Computed values

crystal & space group & system & theory & result & lab value \\
\hline
ZnRuB4 & #25 & neutral Ru vacancy (V_Ru), 24-atom host supercell & DFT (PBE) & density of states within about 0.4 eV of the Fermi energy 0.355 states/eV per atom & - \\
Nb3Ta2HfN6 & #6 & neutral Nb-on-Ta antisite (Nb_Ta) (site 2 of 2), 24-atom host supercell & DFT (PBEsol) & density of states within about 0.4 eV of the Fermi energy 0.276 states/eV per atom & - \\
AlB2-type NbB2 & P6/mmm & Ta substituting for Nb, under +1.2% of biaxial strain in the (0001) plane, 1 in 8 & DFT (PBEsol) & density of states within about 0.4 eV of the Fermi energy 0.316 states/eV per atom & - \\
HfTi3Si8 & C2 & - & DFT (PBEsol) & density of states within about 0.4 eV of the Fermi energy 0.278 states/eV per atom & - \\
Sc2Sr2CAs2 & #187 & neutral Sr vacancy (V_Sr), 28-atom host supercell & DFT-LDA & density of states within about 0.4 eV of the Fermi energy 0.428 states/eV per atom & - \\
L12 Pt3V & - & - & r2SCAN meta-GGA & density of states within about 0.4 eV of the Fermi energy 0.880 states/eV per atom; spin polarization near EF 58.32 %; maximum local spin moment 1.714 μ_B & Pt3V (phase not stated): ordered moment 1 μB (for V, 1.7 K, atomically ordered) \\
Ga3AsSb2 & #156 & neutral Cu at an interstitial site (Cu_i), 24-atom host supercell & DFT (PBE) & density of states within about 0.4 eV of the Fermi energy 0.132 states/eV per atom & - \\
Ga3Pt2 & #164 & Au-on-Pt substitution (Au_Pt), 1 in every 12 substituted & DFT (PBE) & density of states within about 0.4 eV of the Fermi energy 0.222 states/eV per atom & - \\
body-centered cubic tantalum & - & substitutional Nb impurity (Nb_Ta), 1 in every 32 substituted & DFT (PBE) & density of states within about 0.4 eV of the Fermi energy 1.319 states/eV per atom & - \\
VTaTe4Se4 & #3 & - & DFT (PBEsol) & density of states within about 0.4 eV of the Fermi energy 0.349 states/eV per atom; spin polarization near EF 5.09 %; maximum local spin moment 0.426 μ_B & - \\
ordered VSSe0.5Te0.5 & #156 & Sc-on-vanadium substitution (Sc_V) (next to 3 Se and 3 Te), doped with 25% scandium & SCAN & density of states within about 0.4 eV of the Fermi energy 0.388 states/eV per atom; spin polarization near EF -7.63 %; cell spin magnetic moment 3.15 μ_B; maximum local spin moment 1.108 μ_B & - \\
antifluorite diiridium phosphide & - & neutral O at an interstitial site (O_i), 24-atom host supercell & revPBE & density of states within about 0.4 eV of the Fermi energy 0.374 states/eV per atom & - \\